ZrP2O6F2 (space group P-3)
functional: MVS
theoretical largest spacing between adjacent energy levels near the Fermi level: 4.983 eV
theoretical energy gap between occupied and unoccupied states: 4.983 eV

thortveitite (Sc2Si2O7) (space group C2/m, monoclinic), Pb on the Sc site (PbSc), 1/6 substitution
functional: DFT (PBEsol)
net spin magnetization integrated over the cell: 0.999 Bohr magnetons
largest single-site spin moment (m_max): 0.256 Bohr magnetons

PtNiCu3 (space group Imm2)
functional: SevenNet-0 (machine-learned potential)
mean atomic volume: 12.4 Å^3/atom

CsKPb2Br6 (space group Amm2)
functional: PET-MAD-S 1.6 (machine-learned potential)
formation enthalpy: -1.60 eV per atom

ordered Hf0.5Zr1.5Ni3 (space group Cm, monoclinic)
functional: r2SCAN+rVV10
electronic density of states near the Fermi level (within about 0.4 eV): 0.922 states/eV per atom
mixing enthalpy with respect to Cmce Zr2Ni3 and Cmce Hf2Ni3: 0.568 meV per atom

Sn3Pt12Sc (space group P4/mmm, tetragonal), neutral Sc antisite on the Sn site (ScSn) (site 1 of 2), 32-atom simulation cell
functional: DFT-LDA
electronic density of states near the Fermi level (within about 0.4 eV): 0.487 states/eV per atom

HgCa2Br6 (space group C2/m, monoclinic)
functional: HSE12s+SOC
remark: doubtful
directionally averaged hole effective mass (harmonic mean): 1.070 m0

ordered InGaS1.5Se1.5 (space group C2, monoclinic), (100) surface, d_slab = 19.0 Å
functional: DFT (PBEsol)
surface energy γ: 0.33 J/m2

BiZnBaSb (space group C2/m, monoclinic), neutral C interstitial (C_i), 32-atom host supercell, chemical potentials taken from the elemental phases
functional: r2SCAN meta-GGA
formation energy: 4.36 eV

BaAs2P (space group C2/m, monoclinic), (001) surface, d_slab = 13.5 Å
functional: HSEsol
theoretical lowest direct band-gap energy E_dir: 1.006 eV

CdNaSbS3 (space group C2/c, monoclinic), (001) surface, d_slab = 16.5 Å
functional: SevenNet-l3i5 (machine-learned potential)
surface energy γ: 0.09 J/m2

C15 TaCo2 (space group Fd-3m), Ru substituting for Co, 1 in 16
functional: HSE06 hybrid DFT
remark: doubtful: the cells may be in different spin or electronic states, so their differences needn't come from the stated change
electronic density of states near the Fermi level (within about 0.4 eV): 0.470 states/eV per atom
spin polarisation in the vicinity of the Fermi level: 23.97 %
net spin magnetization integrated over the cell: 34.68 Bohr magnetons
largest single-site spin moment (m_max): 2.264 Bohr magnetons

Al3Cu3Ni (space group R3m, rhombohedral), (11-20) surface, d_slab = 5.4 Å
functional: DFT (PBEsol)
surface energy γ: 1.56 J/m2

ordered LaTa0.5Nb0.5O4 (space group Cm, monoclinic)
functional: TASK
remark: doubtful
directionally averaged hole effective mass (harmonic mean): 2.375 m0

Pt2Si3 (space group P63/mmc, hexagonal), Au on the Si site (AuSi) (4-fold site), 1/18 substitution
functional: MS-B86bl
remark: doubtful: it includes the strain energy of another functional's geometry
energy of substitution: 0.93 eV

Mg4YCu2 (space group R-3m)
functional: DFT (PBEsol)
bulk modulus B_0: 56 GPa